Simulation summary

compound	symmetry	case	method	result
BaSrIn	-	film, in (110) orientation,, ~14 Å thick, outermost Ba replaced by Ca	PBEsol	D(E) averaged from about 0.2 eV below to about 0.2 eV above EF 1.411 states/eV per atom
tetragonal Y₂NBi	P4/nmm, no. 129	-	PBEsol	D(E) averaged from about 0.2 eV below to about 0.2 eV above EF 0.118 states/eV per atom; G_VRH 32.83 GPa; modulus of elasticity (Hill average) 86.20 GPa; elastic stiffness coefficient c11 129.3 GPa; elastic stiffness coefficient c12 105.8 GPa; elastic stiffness coefficient c13 25.28 GPa